Calculated properties

- CoFe5 (Amm2), +0.8% uniaxial strain along [100]: DFT-PBEsol (remark: doubtful) total magnetic moment per atom 0.08 μB/atom
- Ru2CoSi (F-43m): DFT (LDA) total magnetic moment per atom 0.51 μB/atom
- Li<sub>7</sub>TaO<sub>6</sub> (R3), sheared by +1.5% between the [0001] and [11-20] axes: DSH computed band gap E<sub>g</sub> 7.76 eV
- Al<sub>4</sub>BP<sub>5</sub> (I-4m2): MACE-MPA-0 (machine-learned potential) stiffness matrix element C44 60.04 GPa, Poisson's ratio (Voigt–Reuss–Hill average) 0.307, Vickers hardness (empirical model) 6.561 GPa, longitudinal sound speed in the polycrystalline material 8.046 km/s, polycrystalline transverse sound velocity 4.250 km/s, Debye temperature from elastic constants 531.1 K
- Zr<sub>2</sub>AuNiCu<sub>2</sub>In<sub>2</sub> (P-4m2): DFT-r2SCAN formation energy -0.40 eV atom⁻¹
- ScPtAg<sub>2</sub> (P4/mmm): SevenNet-0 (machine-learned potential) lowest optical-branch frequency at the BZ center (negative for an imaginary mode) 71.64 cm^-1
- γ-TeO2 (P212121), +2% uniaxial strain along [001]: DFT-r2SCAN energy at which optical absorption first reaches 10 per micrometre 3.893 eV, reflectance (589 nm) 15.15 %, n(589 nm) 2.275, k at 589 nm 0.000, n(193 nm) 2.175, k at 193 nm 1.308 [experiment: unstrained TeO2 (P41212): refractive index = 2.35]
- Fe14AlGe (Cmmm): DFT-PBEsol longitudinal sound speed in the polycrystalline material 5.978 km/s, polycrystalline transverse sound velocity 3.324 km/s, Debye temperature from elastic constants 494.6 K
- PtNi<sub>4</sub>Al<sub>5</sub> (P4/m): DFT-r2SCAN formation energy -0.75 eV atom⁻¹
- Cu<sub>2</sub>HgTiS<sub>4</sub> (I-42m): DFT-r2SCAN crystallographic density D<sub>x</sub> 5.178 g/cm^3, avg. NN distance r<sub>NN</sub> 2.330 Å, lattice parameter a 5.493 Å, length of lattice vector c 10.71 Å, avg. NN distance at the Ti site (4 neighbors) 2.295 Å
- Sn<sub>2</sub>As<sub>2</sub>Se<sub>5</sub> (P-3m1), P-3m1-type order, 0% pairs of dissimilar atoms: r2SCAN+rVV10 computed band gap E<sub>g</sub> 0.00 eV
- La<sub>2</sub>PbSnO<sub>6</sub> (R3): DFT-r2SCAN mean atomic volume 16.2 Å3/atom
- MnCu<sub>4</sub>Hg<sub>5</sub> (P4/mmm), (001) biaxial strain, ε<sub>∥</sub> = +2.4%, ε<sub>⊥</sub> = 0: DFT-r2SCAN average DOS within approximately ±0.2 eV of the Fermi level 0.297 states/eV per atom, spin polarization ratio near the Fermi energy -11.90 %, maximum spin magnetic moment on a single atom 4.196 μ_B, average in-plane stress (tensile positive) 4.377 GPa
- WAl<sub>2</sub>OF<sub>5</sub> (I4mm), at the lattice parameters of WTl<sub>2</sub>OF<sub>5</sub>: DFT-PBEsol (remark: doubtful: the average over energy may be far from the value at the Fermi level itself, and can even change the other way) average DOS within approximately ±0.2 eV of the Fermi level 0.609 states/eV per atom
- ZrTiPt<sub>2</sub>Si<sub>2</sub> (P-4m2): vdW-DF-cx (remark: doubtful: it includes the strain energy of another functional's geometry) formation energy -0.97 eV atom⁻¹
- Rb2Na3Br5 (C2/m): DFT-PBEsol formation energy -1.73 eV atom⁻¹
- Ti2WMn3 (P4/mmm): PBEsol+SOC average DOS within approximately ±0.2 eV of the Fermi level 0.605 states/eV per atom, maximum spin magnetic moment on a single atom 0.696 μ_B, magnitude of the largest atomic orbital magnetic moment 0.015 μ_B
- Sc<sub>4</sub>InSnC<sub>2</sub> (P-6m2): DFT-r2SCAN mean atomic volume 18.4 Å3/atom
- CoIr2Si4 (C2/m): DFT-r2SCAN average DOS within approximately ±0.2 eV of the Fermi level 0.267 states/eV per atom, spin polarization ratio near the Fermi energy 8.66 %, maximum spin magnetic moment on a single atom 0.576 μ_B
- MgInAlTe4 (I-4): mTASK average electron effective mass 0.46 mₑ
- CdHg<sub>3</sub>ZnSe<sub>5</sub> (Imm2): DFT-PBEsol mean atomic volume 27.4 Å3/atom
- Mn<sub>3</sub>Ir<sub>4</sub>Ga (Pmmm), (001) biaxial strain, ε<sub>∥</sub> = -2.4%, ε<sub>⊥</sub> = 0: PBEsol+DMFT maximum PM-phase persistent d-shell moment 2.414 μ_B, largest unscreened (instantaneous) d-shell local moment 2.920 μ_B
- Si<sub>3</sub>GeS<sub>8</sub> (I-42m): r2SCAN+D3(BJ) average electron effective mass 0.58 mₑ
- PuF<sub>3</sub> (P6<sub>3</sub>/mmc), +0.8% uniaxial strain parallel to [11-20]: DFT-HSE06 total magnetic moment per atom 1.25 μB/atom
- Zr<sub>2</sub>Ta<sub>2</sub>NbNi (C2/m): DFT-r2SCAN crystallographic density D<sub>x</sub> 10.28 g/cm^3, avg. NN distance r<sub>NN</sub> 2.834 Å, lattice parameter a 9.257 Å, b-axis length 5.475 Å, length of lattice vector c 5.388 Å, cell angle beta (conventional cell) 124.6 degrees
- Cd4Pb3S6Se (R3m), on the lattice of Cd4Hg3S6Se: DFT-HSE06 computed lowest direct band-gap energy E<sub>dir</sub> 1.751 eV
- HfZr<sub>3</sub>Se<sub>12</sub> (Cm), +1.5% uniaxial strain parallel to [010]: rVV10 (remark: doubtful: the gap is so narrow that the bands may be inverted) average electron effective mass 0.32 mₑ
- TaTiWMo<sub>5</sub> (I4mm): r2SCAN+SOC formation energy -0.13 eV atom⁻¹
- AgSn<sub>2</sub>Sb (R-3m), (0001) biaxial strain, ε<sub>∥</sub> = -1.5%, ε<sub>⊥</sub> = 0: DFT-r2SCAN avg. NN distance r<sub>NN</sub> 2.905 Å, minimum distance from Ag to its nearest neighbors 2.865 Å, distance from silver to the furthest atom in its first coordination sphere 2.865 Å
- Fe<sub>4</sub>IrCoSi<sub>2</sub> (P-4m2): SevenNet-l3i5 (machine-learned potential) stiffness matrix element C44 109.9 GPa, Poisson's ratio (Voigt–Reuss–Hill average) 0.411, longitudinal sound speed in the polycrystalline material 5.976 km/s, polycrystalline transverse sound velocity 2.322 km/s, Debye temperature from elastic constants 347.4 K
- body-centered cubic SF<sub>6</sub>, pressurized to 4 GPa: r2SCAN+D3(BJ) computed band gap E<sub>g</sub> 7.13 eV
- anti-B-sesquioxide-type Mg<sub>3</sub>N<sub>2</sub>: SevenNet-l3i5 (machine-learned potential) mean atomic volume 11.9 Å3/atom